{"formula": "Al1 Cu4 Ge3 Y2", "sg": "P-4m2", "xc": "LDA", "density of states within about 0.4 eV of the Fermi level [states/eV per atom]": 0.334}
{"formula": "Ba2CoAgN", "sg": "P4/mmm", "xc": "PBEsol", "density of states within about 0.4 eV of the Fermi level [states/eV per atom]": 0.488}
{"formula": "TaS5", "sg": "P21/m", "xc": "mBEEF", "density of states within about 0.4 eV of the Fermi level [states/eV per atom]": 0.257}
{"formula": "HfTaS2Se2", "sg": "Cm", "xc": "r²SCAN+SOC", "density of states within about 0.4 eV of the Fermi level [states/eV per atom]": 0.330}